Simulation summary

According to r2SCAN meta-GGA, Mg on Si's site at the Si core of the basal 90° Shockley partial in SiC (space group P63mc) (4H polytype, Burgers vector 1/3⟨1-100⟩, line along ⟨11-20⟩, glide plane (0001), core structure: glide set, with the single-period reconstruction, one defect per 12.3 Å of line) has a distance from Mg to its nearest atom (at the core, charge 0) of 2.01 Å, a Löwdin charge of Mg (at the core, charge 0) of 1.57 e, a distance of its best site from the core's centre (charge 0) of 1.2 Å and an excess Voronoi volume of its best site in the clean core (charge 0) of 10.5 %.
At the r2SCAN meta-GGA level, Mg on Si's site at the 90° Shockley partial in Si (space group Fd-3m) (Burgers vector 1/6⟨112⟩, line along ⟨110⟩, glide plane (111), core structure: glide set, with the single-period reconstruction, one defect per 15.4 Å of line) shows a distance from Mg to its nearest atom (at the core, charge 0) of 2.47 Å, a Löwdin charge of Mg (at the core, charge 0) of 1.42 e, a distance of its best site from the core's centre (charge 0) of 1.1 Å and an excess Voronoi volume of its best site in the clean core (charge 0) of -1.2 %.
According to r2SCAN meta-GGA, an extra Mg atom in borosilicate glass with four B to 15 Si (charge +1, mean over cells' lowest sites) (remark: this method missed its lab check; the glass is a bond-switching model) has a distance from Mg to its nearest atom of 2.17 Å.